DFT results

hcp-Ru Σ7 (0001) twist GB with Mo at the boundary, sitting substitutionally on Ru positions, solute excess counted as 2.26 solute atoms per nm² by DFT-r2SCAN => shortest Mo-Ru distance 2.64 Å, Bader charge of the Mo solute 0.81 e, expansion normal to the boundary, relative to the clean one 0.02 Å
gas-phase Sn(SH)⁺ production via e⁻ + Sn(SH)₂ → Sn(SH)⁺ + SH + 2e⁻ by ωB97M-V//ωB97X-D3(BJ) (remark: not checked against measurements) => thermochemical threshold energy at 0 K 10.08 eV